First-principles data

CsAc2F7 (space group No. 65) was studied in HSE, where its lattice constant a equals 7.812 Å, its b-axis lattice constant equals 12.54 Å, its c-axis length equals 4.822 Å, its density ρ equals 5.062 g/cc, its mean nearest-neighbour distance equals 2.546 Å and its shortest interatomic distance equals 2.423 Å.

MoVS3Se (space group No. 156) was studied in rVV10, where its lattice constant a equals 3.250 Å and its c-axis length equals 24.84 Å.

Within r²SCAN, a Cr_Nb center in ferroelectric LN (space group No. 161) (1 in 8) is found to have a lattice constant a of 5.110 Å, a c-axis length of 13.82 Å, an average nearest-neighbor distance at the 6-coordinate dopant site of 1.930 Å and a relative change in volume per atom of -1.281 %.

Within r²SCAN, Ti10Sn7 (space group No. 162) is found to have a lattice constant a of 8.196 Å, a c-axis length of 5.580 Å, a density ρ of 6.699 g/cc, a mean nearest-neighbour distance of 2.754 Å and a shortest interatomic distance of 2.678 Å.

Within r²SCAN, As substituting for Se (site 2 of 4) in TlSbSe2 (space group P1) (1 in 24) is found to have a lattice constant a of 4.136 Å, a b-axis lattice constant of 9.207 Å, a c-axis length of 12.97 Å, an average nearest-neighbor distance at the 5-coordinate dopant site of 3.042 Å and a relative change in volume per atom of 0.000 %.

Within r²SCAN, FeCoPt2 (space group No. 65) is found to have a lattice constant a of 5.423 Å, a b-axis lattice constant of 7.440 Å and a c-axis length of 2.709 Å.

CsKC2 (space group Pnma) was studied in HSE, where its lattice constant a equals 8.288 Å, its b-axis lattice constant equals 5.921 Å, its c-axis length equals 9.002 Å, its density ρ equals 2.947 g/cc, its mean nearest-neighbour distance equals 2.216 Å and its shortest interatomic distance equals 1.257 Å.

Sr2HfAlO6 (space group No. 225) was studied in r²SCAN, where its lattice constant a equals 7.905 Å.

Within r²SCAN, a Sb_Hg center (site 1 of 3) in Hg5ZnTe6 (space group No. 25) (1 in 10) is found to have a lattice constant a of 4.583 Å, a b-axis lattice constant of 14.18 Å, a c-axis length of 6.510 Å, an average nearest-neighbor distance at the 4-coordinate dopant site of 3.013 Å and a relative change in volume per atom of 2.690 %.

Within r²SCAN, a Zn_W center in WAl5 (space group No. 182) (1 in 8) is found to have a lattice constant a of 4.864 Å, a c-axis length of 8.906 Å, an average nearest-neighbor distance at the 12-coordinate dopant site of 2.822 Å and a relative change in volume per atom of 0.641 %.

Within GGA-PBEsol, Mn2FeGa (space group No. 123) is found to have a lattice constant a of 3.816 Å and a c-axis length of 3.182 Å.

Within r2SCAN+D3(BJ), Bi substituting for V (next to 6 Se) in Hf3V2Se9Te (space group P3m1) (1 in 6) is found to have a lattice constant a of 3.716 Å, a c-axis length of 30.85 Å, an average nearest-neighbor distance at the 6-coordinate dopant site of 2.879 Å and a relative change in volume per atom of 2.849 %.

An Au_Rh center in Hf2RhAl3 (space group No. 166) (1 in 4) was studied in r²SCAN, where its lattice constant a equals 5.268 Å, its c-axis length equals 12.59 Å, its average nearest-neighbor distance at the 6-coordinate dopant site equals 2.644 Å and its relative change in volume per atom equals 0.950 %.

CdI2-type silicon(IV) sulfide (space group No. 164) was studied in HSE06+D3, where its lattice constant a equals 3.258 Å, its c-axis length equals 5.969 Å, its density ρ equals 2.791 g/cc, its mean nearest-neighbour distance equals 2.288 Å and its average layer spacing d_avg equals 5.969 Å. As measured, SiS2 (Ibam) has a density of 2.02 g/cm³ (298 K).

Ca2PdNiAs4 (space group Pm) was studied in r²SCAN, where its lattice constant a equals 4.270 Å, its b-axis lattice constant equals 4.514 Å, its c-axis length equals 8.502 Å, its density ρ equals 5.706 g/cc, its mean nearest-neighbour distance equals 2.579 Å and its mean separation ⟨d⟩ between calcium and its 15 closest neighbors equals 3.293 Å.

Within GGA-PBEsol, Zn2Sn2PAs3 (space group P1) is found to have a lattice constant a of 5.786 Å, a b-axis lattice constant of 5.800 Å, a c-axis length of 7.101 Å, a density ρ of 5.319 g/cc, a mean nearest-neighbour distance of 2.438 Å and a mean separation ⟨d⟩ between phosphorus and its 4 closest neighbors of 2.448 Å.